Simulation summary

Y₄PTe₃ in I4/mmm; r2SCAN+rVV10; formation energy: -1.63 eV/atom